Simulation summary

SnBr2 (space group P63/m), neutral Sn antisite on the Br site (2-fold site), Sn-rich environment, 36 atoms per supercell by r²SCAN (remark: doubtful: it includes the strain energy of another functional's geometry) → E_f 2.17 eV
Ti2AlO (space group P63/mmc), neutral Ti vacancy, 32-atom supercell, referenced to the pure elements by PBEsol → E_f 1.95 eV
Ba2BiNbO6 (space group R3), neutral Ba vacancy (site 1 of 2), 30-atom cell, from the pure elements by optB88-vdW (remark: doubtful: it includes the strain energy of another functional's geometry) → E_f 6.77 eV
Au7In6Sb2 (space group P-3m1), neutral In vacancy (site 3 of 3), 45-atom cell, from the pure elements by HSE06 (remark: doubtful: it includes the strain energy of another functional's geometry) → E_f 0.99 eV
YRh2GaSi (space group P4/nmm), neutral Ga self-interstitial, 30-atom supercell, referenced to the pure elements by r2SCAN+SOC (remark: doubtful: it includes the strain energy of another functional's geometry) → E_f 2.43 eV
Ta3WSe8, neutral Se vacancy (site 3 of 4) in a sheet, 36-atom supercell, referenced to the pure elements by PET-OMat-S (machine-learned potential) → E_f 2.83 eV
Sr2Ag4SnGe3 (space group P-4m2), neutral Ge antisite on the Ag site (site 3 of 3), 30-atom supercell, referenced to the pure elements by r²SCAN (remark: doubtful) → E_f 0.12 eV
AgBSe2, neutral Se vacancy (4-fold site) in a sheet, 32-atom supercell, referenced to the pure elements by SevenNet-l3i5 (machine-learned potential) → E_f 1.01 eV
TaTi3Si2Ge2 (space group Pmm2), neutral Ta antisite on the Ge site (site 1 of 2), 32-atom supercell, referenced to the pure elements by HSE06 (remark: doubtful: it includes the strain energy of another functional's geometry) → E_f 1.06 eV
Ti2Ta2Ge3Si5 (space group C2), neutral Ti vacancy (next to 4 Ge, 6 Si and 4 Ta), 24-atom supercell, referenced to the pure elements by r²SCAN → E_f 3.55 eV
Nb2AuC (space group R-3m), neutral Nb self-interstitial, 28-atom supercell, referenced to the pure elements by HSE06 (remark: doubtful: it includes the strain energy of another functional's geometry) → E_f 2.05 eV
TiPt4S4Se6 (space group P3m1), neutral Pt-on-Se antisite (site 3 of 6), 45-atom cell, from the pure elements by SCAN+rVV10 (remark: doubtful: it includes the strain energy of another functional's geometry) → E_f 1.05 eV
ordered PbSe0.375Te0.625 (space group Pmm2), neutral Te vacancy (site 3 of 3), 32-atom supercell, referenced to the pure elements by revTPSS (remark: doubtful: it includes the strain energy of another functional's geometry) → E_f 2.27 eV
Mg3Ag2Al7 (space group R-3m), neutral Al antisite on the Ag site, 48-atom supercell, referenced to the pure elements by LDA (remark: doubtful: it includes the strain energy of another functional's geometry) → E_f 0.77 eV
Mo4S5SeTe2 (space group Pm), neutral interstitial Li, 24-atom supercell, referenced to the pure elements by rev-vdW-DF2 (remark: doubtful: it includes the strain energy of another functional's geometry) → E_f -0.68 eV
VPt5Ni6 (space group Immm), neutral vanadium antisite on the Pt site (site 2 of 3), 36-atom supercell, referenced to the pure elements by PBEsol → E_f -1.18 eV